Mn2Co [I41/amd] by DFT (PBEsol) (remark: not the ground state; doubtful) -> DOS near E_F (about ±0.4 eV) 1.208 states/eV per atom, near-E_F spin polarization 14.36 %, G_Hill 145.0 GPa, Young's modulus E in the Hill approximation 349.7 GPa, elastic constant C11 318.4 GPa, elastic constant C12 152.2 GPa
CsCrTe2 [R3m], neutral Cr-on-Te antisite (site 1 of 2), 28-atom cell by PBEsol+DMFT -> largest screened d-shell local moment in the paramagnetic phase 4.640 μ_B, largest unscreened (instantaneous) d-shell local moment 4.684 μ_B
zinc metagermanate [No. 62] by DD-r2SCANH -> calculated largest spacing between adjacent energy levels near the Fermi level 4.948 eV, calculated E_gap (HOMO-LUMO) 4.948 eV
calcium ruthenium trioxide [No. 62], (001)-oriented surface, 5.3 Å film by r2SCAN meta-GGA -> γ_surf 1.39 J/m2
AuInSb [F-43m] by rev-vdW-DF2 -> DOS near E_F (about ±0.4 eV) 0.538 states/eV per atom
Sc3Si5 [No. 1], neutral Si monovacancy (3-fold site), 32-atom cell by HSE06 hybrid DFT -> DOS near E_F (about ±0.4 eV) 0.313 states/eV per atom
Y2ZnSn [No. 11] by SOGGA -> calculated band gap 0.00 eV
KPtO6I [No. 149], (11-20)-oriented surface, 7.8 Å film by r2SCAN meta-GGA -> IP 6.49 eV
15R-zinc sulfide, substitutional As on the S site (site 1 of 5), 1 in 15 by rev-vdW-DF2 (remark: doubtful: it includes the strain energy of another functional's geometry) -> substitutional energy 2.68 eV
Hf3Ge2 [No. 127], (101)-oriented surface, 9.7 Å film by r2SCAN meta-GGA -> DOS near E_F (about ±0.2 eV) 0.743 states/eV per atom
Nb2WS5Se [No. 8], two-dimensional crystal, 2 layers by r2SCAN meta-GGA -> DOS near E_F (about ±0.2 eV) 0.615 states/eV per atom
MgScCu2, slab model of the (10-10) surface, about 11 Å thick (on the ordered crystal's own axes), with Ag for the outermost Cu by HSE06 hybrid DFT -> workfunction 3.81 eV
nickel selenide [No. 166] by OFR2 (remark: doubtful: it includes the strain energy of another functional's geometry) -> formation energy from the elements -0.30 eV atom⁻¹; vs lab value: NiSe (phase not stated): formation enthalpy = -0.306 eV/atom (298 K)
Pt5Zn2Al [No. 55], (100)-oriented surface, 5.4 Å film by DFT (PBEsol) -> γ_surf 2.06 J/m2
Zr3Se4Te2, neutral Se vacancy (site 1 of 2) in a sheet, 27-atom cell by HISS -> electron affinity χ 4.69 eV
Pt6Cu5Sb [No. 71], (001)-oriented surface, 5.9 Å film by r2SCAN+SOC -> workfunction 5.12 eV
ScCu4In3O8 [No. 10], neutral Sc-on-Cu antisite (site 2 of 2), 32-atom cell by r2SCAN meta-GGA -> calculated largest spacing between adjacent energy levels near the Fermi level 0.860 eV, calculated E_gap (HOMO-LUMO) 0.208 eV
BeAs2 [P21/c], neutral As vacancy (site 3 of 4), 48-atom cell, As-rich by r2SCAN+rVV10 (remark: doubtful: it includes the strain energy of another functional's geometry) -> E_form 2.91 eV
Cu3CaYS4 [No. 215] by PET-OMAD-S (machine-learned potential) -> elastic constant C11 98.65 GPa, elastic constant C12 54.19 GPa, elastic constant C44 -2.33 GPa, Γ-point frequency of the computational cell's topmost phonon branch 444.7 cm^-1
Ta5Nb3C4 [Cm], neutral C vacancy (next to 3 Nb and 3 Ta), 36-atom cell, from the pure elements by r2SCAN meta-GGA -> E_form 3.28 eV
NaNiAsO4 [R-3], Cl substituting for O (3-fold site), 1 in 24 by PBEsol+DMFT -> largest screened d-shell local moment in the paramagnetic phase 1.878 μ_B, largest unscreened (instantaneous) d-shell local moment 1.915 μ_B
NaDySe2 [No. 166], (11-20)-oriented surface, 4.1 Å film by PBEsol+SOC -> electron affinity χ 4.83 eV
V4InGaC2 [No. 187], (11-20)-oriented surface, 5.9 Å film by r2SCAN+rVV10 (remark: doubtful: it includes the strain energy of another functional's geometry) -> γ_surf 2.77 J/m2
MgLaCu [No. 189], (10-10)-oriented surface, 19.8 Å film by HSE06 hybrid DFT -> calculated band gap 0.00 eV
ZrMoSi [No. 62], (001)-oriented surface, 12.3 Å film by HSE03 -> calculated band gap 0.00 eV
Mn2AlZn [No. 123] by r2SCAN meta-GGA -> calculated band gap 0.00 eV
CdIn4P4Se [No. 160], (11-20)-oriented surface, 6.3 Å film by r2SCAN meta-GGA -> γ_surf 0.69 J/m2
Fe6CoPt2Ni [P4mm], (110) surface, 3.8 Å film by HSE06 hybrid DFT -> workfunction 4.62 eV
SnGe3Si3 [Cm], Mn substituting for Si (site 5 of 6), 1 in 18 by r2SCAN meta-GGA (remark: doubtful: the moment doesn't fit the electron count, so bands are partly filled on this k-mesh) -> net spin magnetization integrated over the cell 3.444 μ_B, largest atomic spin magnetic moment 3.858 μ_B
Al2Ga4SeS5 [No. 8] by rev-vdW-DF2 -> formation energy from the elements -0.79 eV atom⁻¹
CaRh3Ga2 [P6/mmm], neutral Rh vacancy, 36-atom cell by HSE06 hybrid DFT -> DOS near E_F (about ±0.4 eV) 0.392 states/eV per atom
Co3Cu [P-6m2] by PET-OMat-S (machine-learned potential) -> incompressibility 167 GPa